DFT results

Compound; Symmetry; Case; Functional; Remark; Electron effective mass [m_e]
indium aluminum gallium arsenide (In2Al2GaAs5); C2, #5; -; LDA; -; 0.05
V2MoO8; Cm; -; rVV10; doubtful; 1.31
Be6TeS5; Cm, #8; -; PBEsol; doubtful; 0.35
GaIn3Se3S; Pm, #6; 2D form, layer count 2; PBE+D3(BJ); -; 0.17
magnesium cadmium zinc oxide (MgCdZn4O6); R3, #146; -; PBEsol; -; 0.16
Au2K6Si5Ge3; Pm, #6; -; optB88-vdW; -; 0.71
Sn2Ge2SSe3; Pm, #6; -; rev-vdW-DF2; -; 0.22
HfSSe; P3m1, #156; 2D form, layer count 3; PBE+D3(BJ); -; 0.39
CdIn2Se2S2; C2; -; rSCAN; -; 0.18
aluminum indium phosphide (Al5InP6); Cm, #8; -; PBE; doubtful; 0.33
YAl4N5; I4/m; -; LDA; -; 0.38
SnTiSi2O8; P3m1, #156; -; WC; -; 1.01